Calculated properties

The band of the symmetric Si-H stretch of SiH3 bonded to Ge (one mode per cell) at the reacting site after the step SiH4(g) → SiH3* + H* (at neighbouring atoms of two dimers in one row (bare Si and bare Ge)) on clean, 2×1-reconstructed (001) face of silicon (2.4 nm² cell) was studied in r²SCAN+rVV10 (remark: the product may have lower forms), where its harmonic frequency equals 2207 1/cm, its anharmonic wavenumber estimated from a Morse potential equals 2130 1/cm and its harmonic frequency with H replaced by D equals 1569 1/cm. the aqueous cleavage of the B-O bond of B(OH)2-OPO(OH)2 (a cluster model of borophosphosilicate glass) by water (3 further explicit waters, in pure water, associative path) was studied in ωB97M-V/SMD//B3LYP-D4 (remark: this method missed its lab check), where its electronic energy ΔE of the prereaction complex referenced to the free reactants equals -60.4 kJ/mol, its electronic energy of TS1 (B–O bond formation) relative to the isolated reactants equals -45.7 kJ/mol, its electronic energy of INT1 (adduct) relative to the isolated reactants equals -58.5 kJ/mol, its electronic energy of the hydrogen-transfer transition state (TS2) referenced to the infinitely separated reactants equals -50.4 kJ/mol, its ΔEel(separated reactants → adduct IM2) equals -50.4 kJ/mol and its relative electronic energy of TS3 (B-O scission, separated reactants set to zero) equals -47.0 kJ/mol. Within LAK on r²SCAN geometries, an O atom (bonded to 1 In, 1 Ga and 2 Zn at 1.87 to 2.21 Å) in low-density amorphous InGaZnO₄ (5.53 g/cm³) (defect-free, quenched sample 4) (remark: such values missed their lab check; a learned potential made the glass) is found to have a nuclear quadrupole coupling constant C_Q of ¹⁷O of -1.87 MHz. polar orthorhombic (Pca21) Hf0.5Zr0.5O2 with S on 3.12% of the anion sites (stress-free, one quasi-random Hf16Zr16O62S2 cell) was studied in HSE06 (remark: not checked against measurements), where its ⟨ε∞⟩ equals 4.74. the reaction Hacac* → acac* + H* on Al-terminated θ-CuAl2(001) (Hacac: acetylacetone (enol), acac: acetylacetonate) was studied in harmonic transition-state theory on r²SCAN+rVV10//rev-vdW-DF2 (remark: the same calculation in rev-vdW-DF2 missed its lab check on barriers), where its decadic logarithm of the forward rate coefficient in s⁻¹ at 200 °C equals 13.0, its decadic logarithm of the forward rate coefficient in s⁻¹ at 300 °C equals 13.1, its decadic logarithm of the forward rate coefficient in s⁻¹ at 400 °C equals 13.1 and its log10 of the reactive sticking probability at 300 °C equals 0.0. Within HSE06, Al_Zr in ordered Hf₀.₅Zr₀.₅O₂ (Pc, monoclinic) (polar orthorhombic phase, Hf and Zr in alternate (001) planes, charge 0, spin 1/2, about C1 symmetry, nucleus: Zr with 7 O at 2.04 to 2.29 Å, 3.68 Å from the atom with the most spin) (remark: a lower, rearranged state exists; the isotropic part is numerically unsure by about 3 MHz; the isotropic part lacks core polarization) is found to have an A(⁹¹Zr) principal value (smallest in magnitude) of 2.11 MHz, an intermediate-magnitude principal value of the ⁹¹Zr hyperfine tensor of 2.30 MHz and a ⁹¹Zr hyperfine interaction tensor eigenvalue of greatest magnitude of 2.62 MHz. an α-In2Se3-type monolayer of In2S3 (at +2% biaxial strain, uniform polarization reversal at fixed lattice, starting with the fourfold metal below and sixfold above, s is the path length over all atoms) was studied in r²SCAN+rVV10 (remark: not checked against measurements), where its height of the middle anion above the metals' mean at s = 0.3 Å equals 0.38 Å, its height of the middle anion above the metals' mean at s = 0.6 Å equals 0.36 Å, its height of the middle anion above the metals' mean at s = 0.91 Å equals 0.32 Å, its height of the middle anion above the metals' mean at s = 1.22 Å equals 0.27 Å, its height of the middle anion above the metals' mean at s = 1.46 Å equals 0.23 Å and its height of the middle anion above the metals' mean at s = 1.84 Å equals 0.14 Å. the gas-phase reaction AlMe2(iPr) → AlHMe2 + propene was studied in PBE0-D3(BJ) (remark: the same calculation in ωB97M-V missed its lab check), where its ΔH‡_298K for a single step equals 116.2 kJ/mol and its one-step activation entropy at 298 K and 1 bar equals -27 J/(mol K). Fe_In in cubic diindium trioxide (charge +2, spin 3/2, on the In site with 6 O at a mean 2.18 Å, about S6 symmetry, nucleus: Fe with 6 O at 1.91 Å, part of the defect and with the most spin) was studied in r²SCAN on HSE06 geometries (remark: transition-metal guests' couplings missed their lab check; the orbital term is left out, and may be large), where its isotropic ⁵⁷Fe hyperfine coupling constant A_iso equals -11.9 MHz and its ⁵⁷Fe dipolar hyperfine parameter A_dip (A∥ = A_iso + 2A_dip) equals 0.46 MHz. The recoil ejection of F from the surface of Si0.5Ge0.5(100)-(2×1), with one H on each dimer atom, then modified (H replaced by F: 0.8 per nm²) (kick along the outward normal to the F atom, which has 1 F-Si bond to the surface and lies 0.06 Å below the highest atom, 1.22 nm² cell at 0 K) was studied in PBEsol on r²SCAN geometries (remark: not checked against measurements), where its energy cost of removing a neutral fluorine atom with all atomic positions fixed equals 6.19 eV. Interstitial Cu in AlSb (F-43m) was studied in HSE06 (remark: a lower state may be missing; the guest may have taken a host atom's site; spin-orbit coupling matters here, and is left out; less sure for a partly filled d or f shell; this method missed its lab check), where its trap level Et − Ev (-/+) equals 1.25 eV and its trap depth Ec − Et (-/+) equals 0.51 eV. The reaction GaCH3(g) → GaCH3* (adsorption of a growth species) on clean Ge(001)-2×1 (2.56 nm² cell) was studied in HSE06-D3(BJ)//r²SCAN+rVV10 (remark: not checked against measurements), where its energy of the adsorbed system relative to the separated surface and adsorbate equals -2.16 eV. the reaction iPr-dad* → 2 CH3CH(CH3)NCH* on Si-terminated CoSi2(111) (iPr-dad: 1,4-diisopropyl-1,4-diazabutadiene) was studied in r²SCAN+rVV10//rev-vdW-DF2 (remark: the same calculation in rev-vdW-DF2 missed its lab check), where its transition-state energy relative to the adsorbed reactant equals 0.94 eV and its saddle-point energy with respect to the gaseous reactant equals -2.12 eV. Within transition-state theory on optB88-vdW//r²SCAN+rVV10, the reaction O-H* + Mo(C6H6)2 → O-Mo(C6H6)(C6H6·H)* at a full inhibitor layer of (dimethylamino)trimethylsilane (bound by SiMe3(NMe2) + H* → SiC3H9* + C2H7N; 2.8 per nm²), less one molecule per cell, on a-SiO₂ with an OH site density of 4.1 sites/nm² (1.45 nm² cell, gas at 10 Pa) (remark: not checked against measurements; a structure isn't fully relaxed; one patch of a glass that a learned potential made; the slab has a lower form; with estimated vibrations) is found to have a log10 of the forward turnover frequency in s⁻¹ at 250 °C, neglecting the reverse reaction of -11.4. Within r²SCAN, an O vacancy with 2 of its neighboring O swapped for 2 N, near the a-Al₂O₃/a-In₃GaZn₂O₈ interface (0.4 Å into the amorphous In3GaZn2O8 from interface 1) (remark: one site in one model; one charge is only metastable; the glass itself may hold the carrier; includes a wider rearrangement of the stack; the same calculation in HSE06 missed its lab check) is found to have an E(+1/0) − EV, with EV of amorphous In₃GaZn₂O₈ of 1.21 eV. Within HSE06 ΔSCF on r²SCAN geometries, the Sn_Zn–Si_Zn pair in wurtzite zinc monoxide (charge +2, atom: Si with 4 O at 1.62 to 1.67 Å, part of the defect) (remark: such values missed their lab check; the frozen core may make Si's shifts 10 to 20% too large) is found to have a Si 2p binding energy minus that of silicon substituting for zinc in charge state +2 of -0.30 eV. Within HISS + transition-state theory with r²SCAN prefactors, H interstitial in amorphous In-Ga-Zn-O (In:Ga:Zn = 3:2:1) (174-atom sample no. 6) (remark: a learned potential made the glass; the activation energy is too high, to judge by measurements) is found to have an activation energy for defect diffusion (charge +1, 100–400 °C) of 1.46 eV and a log D0 (base 10, D0 in cm²/s) from the Arrhenius relation D = D0 exp(-Ea/kT), q = +1, 100 to 400 °C of -1.0. ion-pair production in the gas phase (e + Si(SiH₃)₂ → Si(SiH₃)⁺ + SiH₃⁻ + e) was studied in B2GP-PLYP-D3(BJ)//ωB97X-D3(BJ) (remark: not checked against measurements), where its thermodynamic energy threshold E_thr at 0 K equals 9.00 eV. Within ωB97M-V//ωB97X-D3(BJ), the gas-phase dissociation GaMe2(dmae) → GaMe(dmae) + CH3 (dmae: 2-dimethylaminoethoxo) (remark: not checked against measurements) is found to have a bond dissociation energy (BDE) at 0 K of 3.33 eV. An O atom (bonded to 1 In and 3 Zn; 2.96 Å from the defect) (the higher in coupling of 2 such) at an O vacancy holding one H (charge +1; as H on metal; the missing O was bonded to 4 Zn; nearest metals Zn at 1.9 Å, Zn at 2.0 Å, Zn at 2.0 Å, Zn at 2.8 Å and Zn at 3.1 Å) in amorphous ternary oxide containing indium and zinc in a mole ratio of 1 to 5 was studied in LAK on r²SCAN geometries (remark: such values missed their lab check; a learned potential made the glass), where its nuclear quadrupole coupling constant C_Q of ¹⁷O equals 2.56 MHz. Within harmonic transition-state theory on optB88-vdW//rev-vdW-DF2, the step in which adsorbed Hf(NH₂)Cl₄ and adsorbed H react to give adsorbed Hf(NH₂)Cl₃ and adsorbed HCl on Hf/N-terminated HfN(100) (remark: the same calculation in rev-vdW-DF2 missed its lab check on barriers; the program warned about an electronic state; close to its periodic image, so may depend on the cell's size; freeing the products takes more than this barrier; only an estimate, as no saddle converged; a reactant or product has no intact minimum) is found to have a log10 of the forward rate constant in site⁻¹ s⁻¹ at 200 °C and unit coverages of -9.9, a log10 of the forward rate constant in site⁻¹ s⁻¹ at 300 °C and unit coverages of -5.9 and a log10 of the forward rate constant in site⁻¹ s⁻¹ at 400 °C and unit coverages of -3.1. Within ωB97X-D3(BJ), the gas-phase insertion GaF3 + SiH2 → Ga(SiH2F)F2 is found to have a charge on the gallium centre in the product by Hirshfeld partitioning of 0.57 e and a charge on the silicon centre in the product by Hirshfeld partitioning of 0.35 e. Within transition-state theory on optB88-vdW//r²SCAN+rVV10, the reaction Hf(NMe2)4 → C8H23HfN4* + H* (by C-H scission; Hf(NMe2)4 = tetrakis(dimethylamido)hafnium) at a full inhibitor layer of benzotriazole (bound by benzotriazole → C6H5N3*; 1.9 per nm²) on pristine Ru(0001) (1.57 nm² cell, gas at 10 Pa) (remark: not checked against measurements; with estimated vibrations) is found to have a log10 of the rate constant from the adsorbed state in s⁻¹ at 250 °C of 5.8. gaseous Nb(NtBu)(OH) (name: (tert-butylimido)(hydroxo)niobium) was studied in binary-encounter-Bethe (BEB) theory on Hartree-Fock orbitals with an ωB97M-V threshold (remark: not checked against measurements; Hartree-Fock's electronic state may differ from DFT's; a ground state's spin is unsure), where its electron-impact TICS at 8 eV equals 0.343 Å², its electron-impact TICS at 10 eV equals 0.936 Å², its electron-impact TICS at 12 eV equals 1.80 Å², its electron-impact TICS at 15 eV equals 3.65 Å², its electron-impact TICS at 20 eV equals 7.81 Å² and its electron-impact TICS at 30 eV equals 13.7 Å².